Simulation summary

zinc-blende SiGe [F-43m] | WC (remark: doubtful: it includes the strain energy of another functional's geometry) | relative energy E_rel (reference: P4322 ordering): 6.718 meV per atom
InYSe2 [Cmme] | r2SCAN | V/N: 25.7 Å^3/atom
CrRuFe2 [P4/mmm] | BEEF-vdW (remark: doubtful) | magnetic moment per atom: 0.63 μ_B/atom
Co3AgRu3 [I4mm] | r2SCAN | N(E) within ~0.2 eV of EF: 1.076 states/eV per atom | electron spin polarization in an energy window around EF: -23.08 % | largest atomic spin magnetic moment: 1.937 μ_B
Hf2Rh2Zn [P4/mbm] | PET-OMat-S (machine-learned potential) | B0: 138 GPa
TaGe2 [Pnma] | PBEsol | optical reflectance for 589 nm light: 41.03 % | real part of the complex refractive index at 589 nm: 4.029 | real part of the complex refractive index at 193 nm: 1.634 | 193 nm extinction coefficient: 3.279
TiWPd2Si2 [P21/m], on the lattice of TiWNi2Si2 | PBEsol | optical reflectance for 589 nm light: 54.31 % | real part of the complex refractive index at 589 nm: 3.746 | 589 nm extinction coefficient: 3.204 | real part of the complex refractive index at 193 nm: 2.141 | 193 nm extinction coefficient: 2.140
C20H12N4NiS8 [P-1], under an applied pressure of 3 GPa | rVV10 | computed VBM–CBM gap: 0.00 eV
Ta2Se3 [P21/m] | MS-PBEl | N(E) within ~0.2 eV of EF: 0.418 states/eV per atom
ordered In0.75Al0.25As0.5Sb0.5 [P-4m2], lattice parameters set to In3AlP2Sb2 values | CAM-B3LYP | computed VBM–CBM gap: 3.29 eV
Ta4FeCu3 [P4/mmm], on the lattice of Zr4FeCu3 | LDA | N(E) within ~0.2 eV of EF: 0.815 states/eV per atom | electron spin polarization in an energy window around EF: 20.55 % | largest atomic spin magnetic moment: 1.383 μ_B
Nb2MoWS6Se2 [P1], -3% biaxial strain in the (001) plane, other dimensions held | rev-vdW-DF2 | N(E) within ~0.4 eV of EF: 0.506 states/eV per atom | strain-induced change in total energy: 17.49 meV per atom | direction-averaged in-plane stress σip (positive for tension): -5.074 GPa
W3SnSe8 [P-6m2] | rev-vdW-DF2 | E_form: -0.37 eV/atom
B3 MgSe, sheared by +1.12% between the [001] and [110] axes | HSE06 | computed VBM–CBM gap: 3.57 eV [lab value: unstrained MgSe (zincblende, F-43m): band gap = 4.0 eV]
Mn4OsGe [Cmmm] | PBEsol (remark: doubtful) | lowest optical-branch frequency at the BZ center (negative for an imaginary mode): 102.6 cm-1
C14H4Se12 [P-1], on the lattice of C14H4S12 | MS0 | computed VBM–CBM gap: 0.90 eV
Nb3Se4 [P63/m] | GFN1-xTB (tight binding) | N(E) within ~0.4 eV of EF: 0.987 states/eV per atom | Hill shear modulus: 29.47 GPa | VRH-averaged elastic modulus E: 71.87 GPa | C11: 68.11 GPa | C12: 20.70 GPa | C13: 31.21 GPa
Ge3Bi2Te6 [R3m] | r2SCAN | N(E) within ~0.4 eV of EF: 0.253 states/eV per atom
FeCo2Ni9 [P4/mmm], under an applied pressure of 4 GPa | EAM (force field) | Hill shear modulus: 80.93 GPa | VRH-averaged elastic modulus E: 212.8 GPa | C11: 245.9 GPa | C12: 163.6 GPa | C13: 164.7 GPa | C33: 244.5 GPa
AuInSe2 [R-3m] | rev-vdW-DF2 | E_form: -0.23 eV/atom
Be2Si2BiAs3 [C2] | mTASK | energy at which optical absorption first reaches 10 per micrometre: 2.956 eV | optical reflectance for 589 nm light: 28.76 % | real part of the complex refractive index at 589 nm: 3.313 | 589 nm extinction coefficient: 0.012 | real part of the complex refractive index at 193 nm: 2.057 | 193 nm extinction coefficient: 2.694
CrBrI2 [Amm2] | optPBE-vdW (remark: not the ground state) | largest atomic spin magnetic moment: 2.989 μ_B | ΔE relative to Ama2: -0.280 meV per atom
Cr2RhCu [P4/mmm] | HSE12 | V/N: 14.2 Å^3/atom
Mn3Ag4In [I4/mmm] | PBEsol (remark: not the ground state) | magnetic moment per atom: 1.45 μ_B/atom